According to MACE-MPA-0 (machine-learned potential), TiSi3O8 (No. 42) has an average volume per atom of 19.6 A^3/atom.
According to GGA-PBE, gadolinium cuprate (Gd2CuO4) (No. 139) (-0.5% [001] uniaxial strain) has an avg. transverse strain εT of 0.067 %.
At the PET-OMat-S (machine-learned potential) level, NbWCo4 (P-6m2) shows a lowest zone-center optical phonon frequency (negative if imaginary) of 33.45 cm^-1.
According to SevenNet-l3i5 (machine-learned potential), Sr2NbRuO6 (I4/m) has an average volume per atom of 13.1 A^3/atom.
According to CHGNet 0.3.0 (machine-learned potential), AgHf2 (No. 139) (remark: doubtful: it relaxed to a cell whose proportions differ from the given one's by over 8%; without LO-TO splitting) has a highest Γ-point phonon frequency of 126 cm^-1.
According to GGA-PBE, Zr2CN (C2/m) (+2.4% biaxial strain in the (001) plane) has a density of states N(E) averaged over approximately EF ± 0.2 eV of 0.274 states/eV per atom, a strain energy per atom of 21.92 meV/atom and an average in-plane stress (tensile positive) of 11.26 GPa.
At the GGA-PBE level, SnSi6 (No. 160) shows a computed bandgap of 0.00 eV.
According to r²SCAN, Ge2SSe3 (No. 5) (-2.4% (001) biaxial strain) has a maximum distance from Se to its first-shell neighbors of 2.369 Å and a strain along the (001) plane normal of 2.534 %.